Within r2SCAN+rVV10, Hf₀.₅Zr₀.₅O₂:Mg (Pca2₁, 3.12% cation-site substitution, 1.56% of O sites vacant for charge balance) (ε = -3% (biaxial), (001) film, Zr₁₆Hf₁₅MgO₆₃ SQS supercell, uniform P reversal along the tetragonal-mediated path) is found to have a volume per cation site (at the transition state) of 32.08 Å³ and a theoretical band gap (at the transition state) of 4.42 eV.
Within r2SCAN, H at a vacancy trap site in cubic silver in Fm3̄m (H adjacent to 5 Ag) is found to have a binding energy of interstitial H to the vacancy (positive if they attract, without zero-point energy) of 0.21 eV and a binding energy of interstitial H to the vacancy (positive if they attract, with zero-point energy) of 0.20 eV.
the gas-phase abstraction Ru(PhEt)(chd) + CH3 → Ru(cyclo[C(CH2CH2)CHCHCHCHCH])(chd) + CH4 (PhEt: ethylbenzene, chd: 1,3-cyclohexadiene) was studied in r2SCAN-D4//ωB97X-D3(BJ) (remark: the same calculation in ωB97M-V missed its lab check on activation energies), where its activation enthalpy at 298 K (from separated reactants, doublet path) equals 39.1 kJ/mol.
Within rev-vdW-DF2, the reaction Co(Cp)* + O* → Co* + cyclo[CH(O)CHCHCHCH]* on Co(0001) (remark: the saddle is only one stage's, and another may be higher; a lower path, on which other bonds change too, may exist; DFT didn't follow the whole path) is found to have a Co-C distance in the transition state (breaking bond) of 2.07 Å, a C-O distance in the transition state (forming bond) of 1.83 Å, a magnitude of the transition state's imaginary frequency (rigid slab) of 411 cm-1, a net Bader charge on the adsorbate in the transition state of -1.18 e and a zero-point correction to the forward barrier of -0.14 eV.
Within PBEsol, ZnO (wurtzite), Na content 8.33% and Ga content 8.33% of cation sites (unstressed, disorder represented by a single Zn₄₀Na₄Ga₄O₄₈ quasirandom cell) (remark: not checked against measurements; the gap is narrow, which makes responses unsure) is found to have a static permittivity perpendicular to c (at fixed strain) of 10.03 and a static permittivity along c (at fixed strain) of 10.95.
One impact of a neutral 25 eV Ar atom on silicon (100) (clean p(2×2) buckled-dimer starting surface, added fluorine coverage 13.5 nm⁻²) (incident along the normal, on a line that passes 0.72 Å from F 1.0 Å above the top and 1.81 Å from Si 0.2 Å below the top, slab at 0 K) was studied in r2SCAN molecular dynamics (remark: not checked against measurements; one trajectory, not a mean), where its number of the slab's bonds left broken (between the atoms that remain, after relaxing) equals 4 and its number of new bonds in the slab (between the atoms that remain, after relaxing) equals 4.
the gas-phase dissociative electron attachment e⁻ + InFCl2 → InFCl⁻ + Cl was studied in B2GP-PLYP-D3(BJ)//ωB97X-D3(BJ) (remark: not checked against measurements), where its thermochemical threshold energy at 0 K equals 0.28 eV.
SiHCH₃ adsorbed on Si-terminated TiSi₂(111) (Strukturbericht C54) was studied in rev-vdW-DF2 (remark: this method missed its lab check), where its formation energy (against CH4(g), SiH4(g) and H2(g)) equals -0.19 eV.
N replacing O near the amorphous SiO₂/amorphous InGaZnO₄ interface (structural model 2) (within non-crystalline InGaZnO₄, 6.4 Å from interface no. 1) was studied in HSE06 (remark: one site in one model; a metastable level; a nearby site is lower; a lower state of another sort isn't counted; includes a wider rearrangement of the stack; this method missed its lab check), where its transition level above valence band of amorphous InGaZnO4 (+1/0) equals 1.62 eV.
Within scalar-relativistic r2SCAN, the sulfur–bismuth neutral-atom pair in isolation (lowest-lying electronic state obtained) is found to have an energy of the next electron configuration found above the lowest (0.3 Å apart) of 0.41 eV, an energy of the next electron configuration found above the lowest (0.35 Å apart) of 0.94 eV, an energy of the next electron configuration found above the lowest (0.4 Å apart) of 0.64 eV, an energy of the next electron configuration found above the lowest (0.45 Å apart) of 0.33 eV, an energy of the next electron configuration found above the lowest (0.5 Å apart) of 0.82 eV and an energy of the next electron configuration found above the lowest (0.6 Å apart) of 0.11 eV.
the aqueous reaction HCl + Zr(OH)3(OZr(OH)3) → ZrCl(OH)3 + Zr(OH)4 (undissociated molecules at 1 mol/L in pure water, no explicit solvent) was studied in LC-ωPBE-D3(BJ)/SMD//B3LYP-D4 (remark: checked against only a few measurements), where its Gibbs energy of reaction at 25 °C equals -35.2 kJ/mol.
The reaction Mo(CO)6 → Mo(CO)5* + CO at a full inhibitor layer of butyl(dimethylamino)dimethylsilane (bound by SiMe2(nBu)(NMe2) + H* → SiC6H15* + C2H7N; 2.1 per nm²) on a-SiO₂ slab with 4.1 surface OH per nm² (surface cell area 1.45 nm²) was studied in HSE06-D3(BJ)//r2SCAN+rVV10 (remark: not checked against measurements; one patch of a glass that a learned potential made; the slab has a lower form), where its transition-state energy (relative to the separated reactants) equals 1.18 eV, its activation barrier (from the adsorbed state) equals 1.69 eV, its shift of the transition-state energy by the inhibitor (inhibited less uninhibited surface, each at its best site) equals 0.93 eV, its reaction energy (from the separated reactants to the adsorbed products) equals 0.87 eV and its reaction energy (from the separated reactants to the separated products) equals 0.90 eV.
A surface Co atom (bonded to 7 Si, and to C of the adsorbate; 0.5 Å below the adsorbate-free surface's top heavy atom) beside intact adsorbed CH2 on bare CoSi₂(111) slab whose topmost trilayer is Si–Co–Si (areal coverage of 0.91 per square nanometer) was studied in r2SCAN on r2SCAN+rVV10 geometries, where its Bader charge of Co (ground state) equals -0.79 e and its Bader charge of Co (with the core hole, counting its charge) equals -0.58 e.
Within r2SCAN on r2SCAN+rVV10 geometries, a free-standing (010) film of 6 cation layers cut from antipolar orthorhombic (Pbca) HfO2 (indexed on a 10.0 × 5.2 × 5.0 Å cell, with 2 H2O taken up on each face per 50 Å² cell) (remark: the same calculation in r2SCAN+rVV10 missed its lab check) is found to have a surface energy (mean of both faces, relative to the crystal and free H2O at 0 K) of 0.44 J/m2 and an energy change from the bare film (per H2O taken up, negative if favorable) of -2.368 eV.
the vapor-phase elimination of atomic Br from SeBr₄ to give SeBr₃ was studied in ωB97M-V//ωB97X-D3(BJ) (remark: not checked against measurements), where its bond dissociation energy at 0 K equals 1.09 eV.
Within HSE06 on r2SCAN geometries, a Ga atom (bonded to 4 O; 3.40 Å from the defect) at an O vacancy holding one H (charge +1; as H on metal; the missing O was bonded to 2 In and 2 Zn; nearest metals Zn at 1.8 Å, Zn at 2.0 Å, In at 2.3 Å, In at 2.6 Å and Ga at 3.4 Å) in In-Ga-Zn oxide (amorphous, 2:1:1 metal atomic ratio) (remark: such values missed their lab check; a learned potential made the glass) is found to have a quadrupole coupling C_Q of ⁷¹Ga of -16.8 MHz.
ZrO₂ in the tetragonal P42/nmc structure with Al replacing 6.25% of the cations, charge-balanced by vacancies on 1.56% of the O sites (in-plane lattice fixed to the polar phase's (111) plane at +1% biaxial strain, most stable orientation of this phase, one Zr₃₀Al₂O₆₃ special quasirandom structure) was studied in r2SCAN (remark: the same calculation in r2SCAN+rVV10 missed its lab check; the tetragonal cell is distorted, and is tetragonal only on average), where its mean static permittivity (at fixed strain) equals 51.4, its static permittivity normal to the film (at fixed strain, with its fourfold axis at about 55° to the film's normal) equals 43.8, its lowest principal static permittivity (at fixed strain) equals 19.3, its middle principal static permittivity (at fixed strain) equals 58.1 and its highest principal static permittivity (at fixed strain) equals 76.7.
The band of the Si-N stretch of NH bonded to Hf and Si (mixed with the motion of the slab's own bonds; one mode per cell) at the reacting site after the step N-H* + HfCp(NMe2)3 → N-Hf(C5H5)(NMe2)2* + HNMe2 on β-Si3N4(0001) with 6.0 NH2 and 6.0 NH per nm² (1.5 nm² cell) was studied in r2SCAN+rVV10 (remark: not checked against measurements; the product may have lower forms), where its infrared intensity (per cell, field normal to the surface) equals 160 km/mol.
Within HSE06 at r2SCAN's lattice, interstitial H next to interstitial H in hexagonal La2O3 in P-3m1 (charge +2, at a 4-fold site of O, C1 but nearly Cs symmetry, local vibrational mode: the highest of 6, shared by the defect's H and H) is found to have a harmonic wavenumber of 3281 cm-1.
The reaction RuO4 → RuO3* + O* at a full inhibitor layer of iodoethane (bound by EtI → C2H5* + I*; 2.7 per nm²), less one molecule per cell, on bare Cu(111) (1.48 nm² cell, gas at 10 Pa) was studied in transition-state theory on optB88-vdW//r2SCAN+rVV10 (remark: not checked against measurements; with estimated vibrations), where its Arrhenius activation energy of the reaction from the adsorbed state (250 °C) equals 0.79 eV, its log10 of the rate constant of the reaction from the adsorbed state in s⁻¹ (250 °C) equals 5.6, its log10 of the reverse rate constant in s⁻¹ (250 °C) equals 10.2 and its log10 of the forward rate per site in s⁻¹, ignoring the reverse reaction (250 °C) equals 4.2.
A N-on-Ga antisite defect in gallium nitride (q = +1, S = 1/2, approximately C_3v symmetry) was studied in PBEsol on HSE06 geometries, where its net spin on all the Ga atoms equals 0.10 electrons and its net spin on all the N atoms equals 0.90 electrons.
Within r2SCAN with HSE06 band edges, Ge on Si's site in Si2ON2 in Cmc21 (with the pure elements as reservoirs) (remark: not checked against measurements) is found to have a formation energy with Fermi level in mid gap of 3.04 eV and a most stable charge with Fermi level in mid gap of 0.00 e.
Within HSE06, AlN (wurtzite), In content 8.33% and Y content 8.33% of cation sites (unstressed, disorder represented by a single Al₄₀In₄Y₄N₄₈ quasirandom cell) (remark: the same calculation in r2SCAN+rVV10 missed its lab check) is found to have an electromechanical coupling kt² of 7.6 %.
CsCl-type LiHg in Pm3̄m (cell and coordinates from the r²SCAN meta-GGA) was studied in r2SCAN, where its product ρλ of resistivity and mean free path (constant mean free path) equals 9.14 ×10⁻¹⁶ Ω m².
interstitial Al in amorphous Si₄O₅N₂ (q = 0, cell-to-cell mean) was studied in HSE06 on r2SCAN geometries (remark: not checked against measurements; a learned potential made the glass; charge or spin leaves the guest in some cells; a lower path may be missing), where its barrier to migrate 10 Å from its lowest site equals 3.61 eV.
Within transition-state theory on optB88-vdW//r2SCAN+rVV10 (no better than guessing on published processes), the initial uptake of bis(tert-butylimido)bis(dimethylamido)molybdenum after the inhibitor butylphosphonic acid (100 Pa; a layer with a one-molecule gap in each cell wherever it stays) on clean Mo(110) surface versus an a-SiO₂ surface with 4.1 OH groups per nm² (at 10 Pa precursor) (remark: r2SCAN+rVV10 missed its lab check on sticking probabilities; first steps on ideal surfaces, not a film's selectivity; one patch of a glass that a learned potential made; the slab has a lower form; this approach missed its lab check on selectivity; uptake on Mo(110) may be too low; uptake on SiO2 is rough) is found to have a log10 of the uptake rate on Mo(110) over that on SiO2 (150 °C) of -53.7 and a log10 of the uptake rate on Mo(110) over that on SiO2 (250 °C) of -43.4.
the gas-phase dissociative electron attachment e⁻ + Ti(NH2)2(NMe2) → Ti(NH2)(NMe2)⁻ + NH2 was studied in CCSD(T)//ωB97X-D3(BJ) (remark: not checked against measurements; spin-contaminated), where its thermochemical threshold energy at 0 K equals 3.79 eV.
Within r2SCAN, an In atom (bonded to 5 O; 3.42 Å from the defect) at an O vacancy holding one H (charge -1; as H on metal; the missing O was bonded to 1 In, 1 Ga and 1 Zn; nearest metals In at 1.9 Å, Ga at 2.1 Å, Zn at 2.1 Å, Ga at 2.8 Å and Ga at 3.2 Å) in a-InGaZnO₄ (remark: not checked against measurements; a learned potential made the glass; it may ionize in a larger cell; metals trap two of the electrons, and in HSE06 such forms are almost never as stable as charge +1; without the cell's charged background, about 0.2 eV higher per unit of positive charge; with the core hole its sign may differ) is found to have an initial-state In 1s binding-energy shift (relative to its element's mean in the defect-free film) of -0.09 eV and an initial-state In 1s binding-energy shift (relative to the same atom without the defect) of -0.20 eV.
gaseous MoCl4(OH)⁻ (triplet, anion of: tetrachloro(hydroxo)molybdenum) was studied in ωB97M-V//ωB97X-D3(BJ) (remark: the singlet is spin-contaminated, so the true gap is probably about twice this), where its electronic energy of the singlet relative to the triplet equals 0.36 eV.
Within rev-vdW-DF2, MoO(NH₃)Cl(ads) on β-Mo₂N(001) (Mo/N-term.) (remark: this method missed its lab check) is found to have a formation energy (against Mo(s), HCl(g), NH3(g), H2O(g) and H2(g)) of -3.60 eV.
Diffusion of interstitial H in cubic carbon in Fd3̄m (path: the lowest for long-range travel, charge -1) was studied in HSE06 (remark: the same calculation in r2SCAN missed its lab check), where its migration volume (positive if pressure raises the barrier) equals -0.5 Å³, its slope of the migration barrier with tensile biaxial strain in the (001) plane (minimum over orientations) equals -22 meV/%, its slope of the migration barrier with tensile biaxial strain in the (001) plane (maximum over orientations) equals 128 meV/%, its slope of the migration barrier with tensile strain under uniaxial stress along [110] (minimum over orientations) equals -135 meV/% and its slope of the migration barrier with tensile strain under uniaxial stress along [110] (maximum over orientations) equals 114 meV/%.
Within ωB97X-D3(BJ), the insertion NbI₅(g) + SiH₂(g) → Nb(SiH₂I)I₄(g) (remark: the bond is only partly broken in the product) is found to have a Hirshfeld charge on the Nb in the product of 0.37 e and a Hirshfeld charge on the Si in the product of 0.12 e.